formula  space group  case  functional  remark  result
Lu₁₇Al₆HfO₃₆  P1  -  r2SCAN meta-GGA  -  volume 12 Å³ per atom
aluminum tantalate  Cmmm  -  G₀W₀@r2SCAN (with r2SCAN's spin-orbit coupling added)  -  calculated least direct gap by G0W0 with spin-orbit coupling 4.09 eV; calculated excess of the least direct gap over the band gap by G0W0 with spin-orbit coupling 0.00 eV
Ca₂ZnAsN  P2₁/m  -  HSE06 hybrid DFT  -  calculated least direct gap 1.72 eV
CsSbSe₂  P1̄  -  HSE06 hybrid DFT  -  calculated band gap 2.3 eV
MgZn2S3  Cmc21  (100) surface  r2SCAN meta-GGA  -  surface energy 0.5 J/m²
La₄Ge₂Sb  I4̄2d  -  r2SCAN meta-GGA  -  elongation of the equilibrium shape 1.05; flatness of the equilibrium shape 1; share of the equilibrium shape on its main form of face 39 %; mean surface energy of the equilibrium shape 0.90 J/m²; formation energy of a 5 nm particle -0.878 eV per atom; sphericity of the equilibrium shape 0.98
K₈Li₈Pb₇VF₄₈  P312  -  PBE0  the magnetic order is undecided  magnetic moment 0.0 μB per atom
TiV₃C₂As₂(101̄0) surface  P3m1  -  DFT (PBEsol)  -  surface energy 2.0 J/m²
LiV₄O₁₀  P1  -  r2SCAN+U  -  density 2.93 g/cm³; energy above competing phases 50 meV/atom
Ti₃MoIr(001) surface  I4mm  -  r2SCAN meta-GGA  -  surface energy 2.0 J/m²
La₃Pt₂Zn₃(010) surface  Cmcm  -  r2SCAN meta-GGA  -  work function 3.1 eV
Tl₃ErSe₃(0001) surface  R3̄  -  r2SCAN meta-GGA  -  surface energy 0.1 J/m²
Sc₅Te₆  C2/m  -  r2SCAN+rVV10  -  shear modulus 37 GPa; Young's modulus 91 GPa
wolframite indium niobate(010) surface  -  -  r2SCAN meta-GGA  -  ionization energy 7.3 eV
Cu₁₈Sc₁₇InO₃₆  P3̄m1  -  r2SCANh  -  magnetic moment 0.0 μB per atom
Ag₂MgGeS₄  I4̄  -  r2SCAN meta-GGA  -  density 4.09 g/cm³; energy above competing phases 3 meV/atom; cohesive energy 3.55 eV/atom